According to r²SCAN, an O atom (bonded to 1 In and 2 Ga; 3.97 Å from the defect) at interstitial H (charge -1; as H on metal; nearest metals Zn at 1.7 Å, Ga at 1.7 Å, Ga at 3.1 Å, Ga at 3.4 Å and Zn at 3.5 Å) in amorphous In-Ga-Zn-O (In:Ga:Zn = 2:2:1) (remark: not checked against measurements; a learned potential made the glass; usually not the lowest form at this charge; without the cell's charged background, about 0.2 eV higher per unit of positive charge; with the core hole its sign may differ) has an O 1s binding energy shift in the initial-state approximation, relative to the O mean in the pristine film of 0.31 eV and an O 1s BE shift (initial state only, same atom, defective minus pristine) of 0.08 eV.

According to r²SCAN, an O atom (bonded to 2 Ga and 1 Zn; 3.48 Å from the defect) at an O vacancy (charge +2; the missing O was bonded to 2 In, 1 Ga and 1 Zn; nearest metals Zn at 2.5 Å, In at 2.5 Å, Ga at 2.7 Å, In at 2.8 Å and Zn at 3.1 Å) in amorphous InGaZnO4 (a-InGaZnO4) (remark: not checked against measurements; a learned potential made the glass; without the cell's charged background, about 0.2 eV higher per unit of positive charge; with the core hole its sign may differ) has an O 1s binding energy shift in the initial-state approximation, relative to the O mean in the pristine film of 0.09 eV and an O 1s BE shift (initial state only, same atom, defective minus pristine) of 0.02 eV.

According to r²SCAN, an O atom (neighbours In at 2.04 Å (which has 5 O), In at 2.04 Å (5 O), In at 2.13 Å (6 O); 2.35 Å from the defect) at an O vacancy (charge +2; the missing O was bonded to 3 In and 1 Zn; nearest metals In at 2.3 Å, In at 2.7 Å, Zn at 2.7 Å, In at 2.8 Å and In at 3.4 Å) in amorphous In-Ga-Zn-O (In:Ga:Zn = 5:1:3) (remark: not checked against measurements; a learned potential made the glass; includes a lasting rearrangement of the glass; without the cell's charged background, about 0.2 eV higher per unit of positive charge; with the core hole its sign may differ) has an O 1s binding energy shift in the initial-state approximation, relative to the O mean in the pristine film of -0.49 eV and an O 1s BE shift (initial state only, same atom, defective minus pristine) of -0.60 eV.

At the r²SCAN level, an O atom (bonded to 1 Ga and 2 Zn; 3.60 Å from the defect) at an O vacancy holding two H (charge 0; as two H on metals; the missing O was bonded to 1 In, 1 Ga and 2 Zn; nearest metals Zn at 1.7 Å, Ga at 1.9 Å, Zn at 2.3 Å, In at 2.4 Å and Zn at 3.5 Å) in amorphous In-Ga-Zn-O (In:Ga:Zn = 1:3:2) (remark: not checked against measurements; a learned potential made the glass; with the core hole its sign may differ) shows an O 1s binding energy shift in the initial-state approximation, relative to the O mean in the pristine film of -0.60 eV and an O 1s BE shift (initial state only, same atom, defective minus pristine) of -0.01 eV.

At the r²SCAN level, an O atom (neighbours Zn at 1.84 Å (which has 4 O), In at 2.10 Å (5 O), In at 2.13 Å (5 O); 3.04 Å from the defect) at an O vacancy holding one H (charge +1; as H on metal; the missing O was bonded to 2 In and 2 Zn; nearest metals Zn at 1.9 Å, In at 2.1 Å, In at 2.9 Å, Zn at 3.1 Å and Ga at 3.1 Å) in amorphous In-Ga-Zn oxide (In:Ga:Zn = 3:1:2) (remark: not checked against measurements; a learned potential made the glass; without the cell's charged background, about 0.2 eV higher per unit of positive charge; with the core hole its sign may differ) shows an O 1s binding energy shift in the initial-state approximation, relative to the O mean in the pristine film of -0.57 eV and an O 1s BE shift (initial state only, same atom, defective minus pristine) of -0.45 eV.

According to r²SCAN, an O atom (bonded to 3 In and 1 Zn; 3.45 Å from the defect) at an O vacancy (charge 0; the missing O was bonded to 4 In; nearest metals In at 1.7 Å, In at 2.3 Å, In at 2.6 Å, In at 2.7 Å and Ga at 3.4 Å) in amorphous In-Ga-Zn oxide (In:Ga:Zn = 10:1:1) (remark: not checked against measurements; a learned potential made the glass; it may ionize in a larger cell; with the core hole its sign may differ) has an O 1s binding energy shift in the initial-state approximation, relative to the O mean in the pristine film of -0.20 eV and an O 1s BE shift (initial state only, same atom, defective minus pristine) of 0.04 eV.

At the r²SCAN level, an O atom (neighbours Ga at 1.93 Å (which has 4 O), Zn at 1.94 Å (3 O), Zn at 2.00 Å (4 O), Zn at 2.16 Å (4 O); 2.61 Å from the defect) at an O vacancy (charge +2; the missing O was bonded to 2 In and 2 Zn; nearest metals Zn at 2.3 Å, In at 2.5 Å, Zn at 2.6 Å, In at 3.1 Å and In at 3.3 Å) in amorphous In-Ga-Zn oxide (In:Ga:Zn = 4:2:3) (remark: not checked against measurements; a learned potential made the glass; without the cell's charged background, about 0.2 eV higher per unit of positive charge; with the core hole its sign may differ) shows an O 1s binding energy shift in the initial-state approximation, relative to the O mean in the pristine film of 0.63 eV and an O 1s BE shift (initial state only, same atom, defective minus pristine) of 0.50 eV.

According to r²SCAN, an O atom (of a hydroxyl; neighbours Zn at 2.06 Å (which has 4 O), In at 2.21 Å (5 O), In at 2.37 Å (5 O); H at 0.990 Å; 0.99 Å from the defect) at interstitial H (charge -1; as a hydroxyl; nearest metals Zn at 2.3 Å, Zn at 2.4 Å, Ga at 2.5 Å, In at 2.7 Å and In at 3.0 Å) in amorphous In-Ga-Zn-O (In:Ga:Zn = 1:2:1) (remark: not checked against measurements; a learned potential made the glass; metals trap two of the electrons, and in HSE06 such forms are almost never as stable as charge +1; without the cell's charged background, about 0.2 eV higher per unit of positive charge; with the core hole its sign may differ) has an O 1s binding energy shift in the initial-state approximation, relative to the O mean in the pristine film of 0.30 eV and an O 1s BE shift (initial state only, same atom, defective minus pristine) of 0.02 eV.

At the r²SCAN level, an O atom (bonded to 3 Ga; 3.38 Å from the defect) at interstitial H (charge +1; as a hydroxyl; nearest metals Ga at 2.5 Å, Ga at 2.6 Å, Ga at 2.9 Å, Ga at 3.0 Å and Ga at 3.3 Å) in amorphous Ga2O3 (remark: not checked against measurements; a learned potential made the glass; without the cell's charged background, about 0.2 eV higher per unit of positive charge; with the core hole its sign may differ) shows an O 1s binding energy shift in the initial-state approximation, relative to the O mean in the pristine film of 0.21 eV and an O 1s BE shift (initial state only, same atom, defective minus pristine) of 0.01 eV.

According to r²SCAN, an O atom (bonded to 1 In, 1 Ga and 2 Zn; 3.46 Å from the defect) at an O vacancy holding one H (charge -1; as H on metal; the missing O was bonded to 2 Ga and 2 Zn; nearest metals Ga at 1.3 Å, Zn at 1.8 Å, Zn at 2.0 Å, Zn at 3.1 Å and Ga at 3.6 Å) in amorphous In-Ga-Zn-O (In:Ga:Zn = 1:3:6) (remark: not checked against measurements; a learned potential made the glass; metals trap two of the electrons, and in HSE06 such forms are almost never as stable as charge +1; includes a lasting rearrangement of the glass; without the cell's charged background, about 0.2 eV higher per unit of positive charge; with the core hole its sign may differ) has an O 1s binding energy shift in the initial-state approximation, relative to the O mean in the pristine film of 0.24 eV and an O 1s BE shift (initial state only, same atom, defective minus pristine) of -0.08 eV.

At the r²SCAN level, an O atom (bonded to 1 In and 3 Zn; 3.47 Å from the defect) at an O vacancy (charge 0; the missing O was bonded to 1 In and 3 Zn; nearest metals Zn at 1.7 Å, Zn at 1.8 Å, In at 2.0 Å, Zn at 2.4 Å and In at 3.3 Å) in amorphous In-Zn oxide (In:Zn = 1:3) (remark: not checked against measurements; a learned potential made the glass; with the core hole its sign may differ) shows an O 1s binding energy shift in the initial-state approximation, relative to the O mean in the pristine film of -0.12 eV and an O 1s BE shift (initial state only, same atom, defective minus pristine) of -0.04 eV.

At the r²SCAN level, an O atom (bonded to 2 In and 2 Zn; 3.83 Å from the defect) at interstitial H (charge -1; as H on metal; nearest metals Zn at 1.6 Å, In at 2.0 Å, In at 2.4 Å, Zn at 2.8 Å and Ga at 3.7 Å) in amorphous In-Ga-Zn-O (In:Ga:Zn = 2:1:1) (remark: not checked against measurements; a learned potential made the glass; usually not the lowest form at this charge; includes a lasting rearrangement of the glass; without the cell's charged background, about 0.2 eV higher per unit of positive charge; with the core hole its sign may differ) shows an O 1s binding energy shift in the initial-state approximation, relative to the O mean in the pristine film of -0.28 eV and an O 1s BE shift (initial state only, same atom, defective minus pristine) of -0.01 eV.

At the r²SCAN level, an O atom (bonded to 4 Zn; 3.21 Å from the defect) at an O vacancy (charge 0; the missing O was bonded to 1 In and 3 Zn; nearest metals Zn at 1.6 Å, Zn at 1.7 Å, In at 2.2 Å, Zn at 2.6 Å and Zn at 3.1 Å) in amorphous ternary oxide containing indium and zinc in a mole ratio of 1 to 5 (remark: not checked against measurements; a learned potential made the glass; with the core hole its sign may differ) shows an O 1s binding energy shift in the initial-state approximation, relative to the O mean in the pristine film of -0.51 eV and an O 1s BE shift (initial state only, same atom, defective minus pristine) of -0.11 eV.

According to r²SCAN, an O atom (bonded to 3 In; 3.49 Å from the defect) at an O vacancy (charge 0; the missing O was bonded to 4 In; nearest metals In at 1.8 Å, In at 2.2 Å, In at 2.9 Å, In at 3.0 Å and In at 3.1 Å) in amorphous In2O3 (a-In2O3) (remark: not checked against measurements; a learned potential made the glass; it may ionize in a larger cell; includes a lasting rearrangement of the glass; with the core hole its sign may differ) has an O 1s binding energy shift in the initial-state approximation, relative to the O mean in the pristine film of -0.08 eV and an O 1s BE shift (initial state only, same atom, defective minus pristine) of -0.20 eV.

At the r²SCAN level, an O atom (bonded to 4 Zn; 2.18 Å from the defect) at an O vacancy (charge 0; the missing O was bonded to 1 In, 1 Ga and 2 Zn; nearest metals Zn at 1.6 Å, In at 1.9 Å, Zn at 2.3 Å, Ga at 2.5 Å and Zn at 3.2 Å) in amorphous In-Ga-Zn-O (In:Ga:Zn = 1:1:2) (remark: not checked against measurements; a learned potential made the glass; it may ionize in a larger cell; includes a lasting rearrangement of the glass; with the core hole its sign may differ) shows an O 1s binding energy shift in the initial-state approximation, relative to the O mean in the pristine film of 0.54 eV and an O 1s BE shift (initial state only, same atom, defective minus pristine) of 0.28 eV.

At the r²SCAN level, an O atom (bonded to 2 Ga and 1 Zn; 2.46 Å from the defect) at interstitial H (charge -1; as H on metal; nearest metals Ga at 1.7 Å, Ga at 2.0 Å, Ga at 2.5 Å, Zn at 2.9 Å and Ga at 3.1 Å) in amorphous Ga-Zn oxide (Ga:Zn = 5:1) (remark: not checked against measurements; a learned potential made the glass; usually not the lowest form at this charge; without the cell's charged background, about 0.2 eV higher per unit of positive charge; with the core hole its sign may differ) shows an O 1s binding energy shift in the initial-state approximation, relative to the O mean in the pristine film of 0.04 eV and an O 1s BE shift (initial state only, same atom, defective minus pristine) of -0.31 eV.